DFT results

r2SCAN+rVV10 run on amorphous As38Ge22Te40 (remark: a learned potential made the glass; this method failed its lab check; its conductivities tend to be low) finished: Allen-Feldman thermal conductivity at 600 K = 0.141 W m-1 K-1
r2SCAN+rVV10 run on amorphous Sb27As17Ge12Se44 (remark: a learned potential made the glass; this method failed its lab check; its conductivities tend to be low) finished: Allen-Feldman thermal conductivity at 100 K = 0.136 W m-1 K-1, Allen-Feldman thermal conductivity at 150 K = 0.143 W m-1 K-1, Allen-Feldman thermal conductivity at 200 K = 0.147 W m-1 K-1, Allen-Feldman thermal conductivity at 250 K = 0.148 W m-1 K-1, Allen-Feldman thermal conductivity at 400 K = 0.150 W m-1 K-1, Allen-Feldman thermal conductivity at 500 K = 0.150 W m-1 K-1
r2SCAN+rVV10 run on amorphous Si0.69Ca0.31OxNy (N/(N+O) = 0.52) (remark: a learned potential made the glass; this method failed its lab check; its conductivities tend to be low) finished: Allen-Feldman thermal conductivity at 600 K = 1.13 W m-1 K-1
r2SCAN+rVV10 run on amorphous La0.33Ta0.29Ti0.2Ge0.18O1.98 (remark: a learned potential made the glass; this method failed its lab check; its conductivities tend to be low) finished: Allen-Feldman thermal conductivity at 600 K = 0.820 W m-1 K-1
r2SCAN+rVV10 run on amorphous Sn0.65In0.35O1.825 (remark: a learned potential made the glass; this method failed its lab check; its conductivities tend to be low) finished: Allen-Feldman thermal conductivity at 100 K = 0.437 W m-1 K-1, Allen-Feldman thermal conductivity at 150 K = 0.581 W m-1 K-1, Allen-Feldman thermal conductivity at 200 K = 0.682 W m-1 K-1, Allen-Feldman thermal conductivity at 250 K = 0.753 W m-1 K-1, Allen-Feldman thermal conductivity at 400 K = 0.864 W m-1 K-1, Allen-Feldman thermal conductivity at 500 K = 0.898 W m-1 K-1
r2SCAN+rVV10 run on amorphous Ge0.5S0.5 (remark: a learned potential made the glass; this method failed its lab check; its conductivities tend to be low) finished: Allen-Feldman thermal conductivity at 600 K = 0.263 W m-1 K-1
r2SCAN+rVV10 run on amorphous Al0.55Si0.29Na0.16O1.485 (remark: a learned potential made the glass; this method failed its lab check; its conductivities tend to be low) finished: Allen-Feldman thermal conductivity at 100 K = 0.463 W m-1 K-1, Allen-Feldman thermal conductivity at 150 K = 0.674 W m-1 K-1, Allen-Feldman thermal conductivity at 200 K = 0.824 W m-1 K-1, Allen-Feldman thermal conductivity at 250 K = 0.932 W m-1 K-1, Allen-Feldman thermal conductivity at 400 K = 1.11 W m-1 K-1, Allen-Feldman thermal conductivity at 500 K = 1.18 W m-1 K-1
r2SCAN+rVV10 run on amorphous In76Zn18Hf6 oxide (remark: a learned potential made the glass; this method failed its lab check; its conductivities tend to be low) finished: Allen-Feldman thermal conductivity at 100 K = 0.459 W m-1 K-1, Allen-Feldman thermal conductivity at 150 K = 0.604 W m-1 K-1, Allen-Feldman thermal conductivity at 200 K = 0.703 W m-1 K-1, Allen-Feldman thermal conductivity at 250 K = 0.770 W m-1 K-1, Allen-Feldman thermal conductivity at 400 K = 0.870 W m-1 K-1, Allen-Feldman thermal conductivity at 500 K = 0.899 W m-1 K-1
r2SCAN+rVV10 run on amorphous Ta64Zr26Al10 oxide (remark: a learned potential made the glass; this method failed its lab check; its conductivities tend to be low) finished: Allen-Feldman thermal conductivity at 600 K = 0.899 W m-1 K-1
r2SCAN+rVV10 run on amorphous C69H13O7Si11 (2.649 g/cc) (remark: a learned potential made the glass; this method failed its lab check; its conductivities tend to be low) finished: Allen-Feldman thermal conductivity at 100 K = 0.386 W m-1 K-1, Allen-Feldman thermal conductivity at 150 K = 0.673 W m-1 K-1, Allen-Feldman thermal conductivity at 200 K = 0.936 W m-1 K-1, Allen-Feldman thermal conductivity at 250 K = 1.16 W m-1 K-1, Allen-Feldman thermal conductivity at 400 K = 1.62 W m-1 K-1, Allen-Feldman thermal conductivity at 500 K = 1.79 W m-1 K-1
r2SCAN+rVV10 run on amorphous S65Sb21Te14 (remark: a learned potential made the glass; this method failed its lab check; its conductivities tend to be low) finished: Allen-Feldman thermal conductivity at 600 K = 0.175 W m-1 K-1
r2SCAN+rVV10 run on amorphous Ge5S12Sb27Te56 (remark: a learned potential made the glass; this method failed its lab check; its conductivities tend to be low) finished: Allen-Feldman thermal conductivity at 100 K = 0.141 W m-1 K-1, Allen-Feldman thermal conductivity at 150 K = 0.146 W m-1 K-1, Allen-Feldman thermal conductivity at 200 K = 0.149 W m-1 K-1, Allen-Feldman thermal conductivity at 250 K = 0.150 W m-1 K-1, Allen-Feldman thermal conductivity at 400 K = 0.151 W m-1 K-1, Allen-Feldman thermal conductivity at 500 K = 0.151 W m-1 K-1
r2SCAN+rVV10 run on amorphous Ta0.66Nb0.18Zr0.11La0.05O2.395 (remark: a learned potential made the glass; this method failed its lab check; its conductivities tend to be low) finished: Allen-Feldman thermal conductivity at 100 K = 0.366 W m-1 K-1, Allen-Feldman thermal conductivity at 150 K = 0.497 W m-1 K-1, Allen-Feldman thermal conductivity at 200 K = 0.593 W m-1 K-1, Allen-Feldman thermal conductivity at 250 K = 0.664 W m-1 K-1, Allen-Feldman thermal conductivity at 400 K = 0.786 W m-1 K-1, Allen-Feldman thermal conductivity at 500 K = 0.826 W m-1 K-1
r2SCAN+rVV10 run on amorphous In0.95Ga0.05O1.5 (remark: a learned potential made the glass; this method failed its lab check; its conductivities tend to be low) finished: Allen-Feldman thermal conductivity at 600 K = 0.863 W m-1 K-1
r2SCAN+rVV10 run on amorphous Zn0.46Sn0.23Ge0.17W0.14O1.68 (remark: a learned potential made the glass; this method failed its lab check; its conductivities tend to be low) finished: Allen-Feldman thermal conductivity at 100 K = 0.392 W m-1 K-1, Allen-Feldman thermal conductivity at 150 K = 0.504 W m-1 K-1, Allen-Feldman thermal conductivity at 200 K = 0.576 W m-1 K-1, Allen-Feldman thermal conductivity at 250 K = 0.625 W m-1 K-1, Allen-Feldman thermal conductivity at 400 K = 0.703 W m-1 K-1, Allen-Feldman thermal conductivity at 500 K = 0.728 W m-1 K-1
r2SCAN+rVV10 run on amorphous Hf85Lu9Si6 oxynitride with 50% N (remark: a learned potential made the glass; this method failed its lab check; its conductivities tend to be low) finished: Allen-Feldman thermal conductivity at 600 K = 0.900 W m-1 K-1